Calculated properties

Calculations on a C1 N2 Nb2 W1(0 1 0) slab (Amm2, #38) (8.9 Å thick film) with DFT (PBE) yield a surface energy of 2.95 J/m².

With WC, we obtain for the (11-20) surface of AlBN2 (P3m1) (5.7 Å film) (remark: doubtful: it includes the strain energy of another functional's geometry) a surface energy of 0.78 J/m².

Calculations on a Ge1 Si1 W1(1 0 0) slab (I4mm, #107) (6.5 Å thick film) with optB88-vdW (remark: doubtful: it includes the strain energy of another functional's geometry) yield a surface energy of 2.25 J/m².

With DFT (PBEsol), we obtain for the (0 0 1) surface plane of argutite (GeO2) (5.8 Å thick film) (remark: doubtful: it includes the strain energy of another functional's geometry) a surface energy of 1.79 J/m².

Calculations on a B20 RuGe(0 0 1) slab (9.7 Å thick film) with r2SCAN meta-GGA (remark: doubtful: it includes the strain energy of another functional's geometry) yield a surface energy of 1.76 J/m².

With DFT (PBEsol), we obtain for a Ge2 Hf3(1 0 0) slab (P4/mbm, #127) (10.7 Å thick film) a surface energy of 2.38 J/m².

Calculations on a wurtzite BeO(10-10) slab (P63mc, #186) (18.7 Å thick film) with PW91 (remark: doubtful: it includes the strain energy of another functional's geometry) yield a surface energy of 1.34 J/m².

With DFT (PBEsol), we obtain for the (11-20) surface of WC-type VN (P-6m2) (6.8 Å film) a surface energy of 3.66 J/m².

Calculations on the (0 0 1) surface plane of tetrarooseveltite (BiAsO4) (11.6 Å thick film) with LAK (remark: doubtful: it includes the strain energy of another functional's geometry) yield a surface energy of 0.65 J/m².

With SevenNet-0 (machine-learned potential), we obtain for the (100) surface of TaW (Cmmm) (4.9 Å film) a surface energy of 3.45 J/m².

With DFT (PBE), we obtain for an Al2 Ni1(0 0 1) slab (Immm, #71) (4.0 Å thick film) a surface energy of 1.51 J/m².

With MEAM (force field), we obtain for a Fe(0 0 1) slab (Fd-3m, #227) (7.7 Å thick film) a surface energy of 2.36 J/m². Measurements on Fe (δ, Im-3m) find a mean surface energy of 1.91 J/m² (at melting point, in argon, zero creep).

With MACE-MPA-0 (machine-learned potential), we obtain for a La2 Na2 O1 Sb2(1 0 0) slab (Imm2, #44) (11.7 Å thick film) a surface energy of 0.54 J/m².

With r2SCAN meta-GGA, we obtain for a F1 N1 Sr1 Zn1(1 0 0) slab (P4/nmm, #129) (7.3 Å thick film) (remark: doubtful: it includes the strain energy of another functional's geometry) a surface energy of 0.73 J/m².

With r2SCAN+D3(BJ), we obtain for the (11-20) surface of BeSiP2 (R3m) (10.8 Å film) (remark: doubtful: it includes the strain energy of another functional's geometry) a surface energy of 1.22 J/m².

Calculations on a C54 TiSi2(0 1 0) slab (10.2 Å thick film) with AM05 (remark: doubtful: it includes the strain energy of another functional's geometry) yield a surface energy of 2.31 J/m².

Calculations on an ordered In0.5Ga0.5Sb(11-20) slab (P3m1, #156) (8.9 Å thick film) with r2SCAN meta-GGA (remark: doubtful: it includes the strain energy of another functional's geometry) yield a surface energy of 0.39 J/m².

With RPBE, we obtain for the (11-20) surface of FeNiAs4 (R-3m) (8.2 Å film) (remark: doubtful: it includes the strain energy of another functional's geometry) a surface energy of 0.38 J/m².

With DFT (PBEsol), we obtain for a Cu3Au-type PtNi3(1 1 1) slab (8.3 Å thick film) a surface energy of 2.09 J/m².

Calculations on the (100) surface of theta-Al2Cu (I4/mcm) (9.0 Å film) with EAM (force field) yield a surface energy of 1.31 J/m².

With rSCAN, we obtain for a rock-salt ZrC(0 0 1) slab (14.0 Å thick film) (remark: doubtful: it includes the strain energy of another functional's geometry) a surface energy of 1.69 J/m². Measurements on ZrC (Fm-3m) find a mean surface energy of 0.9 J/m².

With DFT (PBEsol), we obtain for a Co2 Fe1 Pd2(0 0 1) slab (C2/m, #12) (10.4 Å thick film) a surface energy of 2.19 J/m².

With PET-MAD-S 1.6 (machine-learned potential), we obtain for a tetragonal LaC2(1 1 0) slab (5.5 Å thick film) a surface energy of 0.68 J/m².

Calculations on a Nb1 O5 Ta1(0 1 0) slab (P21/m, #11) (5.8 Å thick film) with MACE-MPA-0 (machine-learned potential) yield a surface energy of 0.58 J/m².

Calculations on a Ge2 Mo1 Si4 W2(0 0 1) slab (C2, #5) (6.7 Å thick film) with PET-OMat-S (machine-learned potential) yield a surface energy of 1.39 J/m².

Calculations on the (1 0 0) surface plane of scrutinyite (PbO2) (7.6 Å thick film) with DFT (PBEsol) yield a surface energy of 1.16 J/m².

With PET-OMAD-S (machine-learned potential), we obtain for a Fe1 Se1 Te1(1 0 0) slab (Pmn21, #31) (9.4 Å thick film) a surface energy of 1.09 J/m².

Calculations on a fcc Hf(1 1 0) slab (9.4 Å thick film) with CHGNet 0.3.0 (machine-learned potential) yield a surface energy of 1.51 J/m².

With DFT (PBE), we obtain for a Ni1 S1 Se1(0 0 1) slab (P21/c, #14) (8.6 Å thick film) a surface energy of 0.25 J/m².

Calculations on a C1 Si3(11-20) slab (R3m, #160) (6.7 Å thick film) with DFT (PBEsol) yield a surface energy of 1.13 J/m².

With DFT (PBEsol), we obtain for an ordered Mg0.5Zn0.5O(1 0 0) slab (Cmmm, #65) (3.9 Å thick film) a surface energy of 2.98 J/m².

With PBE+D3, we obtain for a theta-Al2O3(1 0 0) slab (5.8 Å thick film) a surface energy of 0.87 J/m². In the lab, Al2O3 (phase not stated) shows a mean surface energy of 0.9 J/m².